Computed values

At the r²SCAN level, Y3ScAg2 (space group P4/mmm, tetragonal) shows a density of states at the Fermi level of 0.78 per eV per atom.

According to r²SCAN, Rh8SnSb2 (space group Immm, orthorhombic) has a density of states at the Fermi level of 0.54 per eV per atom.

At the r²SCAN level, MgRuGa (space group I4mm, tetragonal) shows a density of states at the Fermi level of 0.40 per eV per atom.

According to r2SCAN+rVV10, ZrNbTe3 (space group C2/m, monoclinic) has a density of states at the Fermi level of 0.28 per eV per atom.